Computed values

crystal & symmetry & system & theory & rms displacement u$_{rms}$ of atoms from their lattice sites [Å] & largest principal strain against the perfect crystal at equal volume (in any cell, uncertain by up to 2 points) [%] & mean number of titanium neighbours around an interstitial \\
\hline
hexagonal Ti & #194 & B atoms randomly occupying interstitial sites, concentration of 3.1 per 100 host sites & GGA-PBEsol & 0.12 & 0.6 & 6 \\